Simulation summary

According to PET-OMat, quasi-harmonic to first order (on a structure that the potential relaxed and DFT didn't), VKRb₂F₆ [I4/m] has a mean linear thermal expansion at 300 K by a learned potential of 26.5 10⁻⁶/K, a mean Grüneisen parameter at 300 K by a learned potential of 1.25, a thermal expansion along a at 300 K by a learned potential of 56.4 10⁻⁶/K, a thermal expansion along b at 300 K by a learned potential of 56.4 10⁻⁶/K and a thermal expansion along c at 300 K by a learned potential of -33.4 10⁻⁶/K.